compound & space group & theory & remark & E_mix (ref. Ti2Co and Ti2Ni, both I4/mmm) [meV atom⁻¹] \\
\hline
monoclinic NiCo3Ti8 & C2/m, monoclinic & HSE06 & doubtful & -1.985 \\